DFT results

Crystal & Space group & Method & Remark & Highest-frequency Γ mode without LO–TO splitting [cm-1] \\
\hline
Bi2 La2 Ni1 Pd1 & #187 & PBEsol & without LO-TO splitting & 182 \\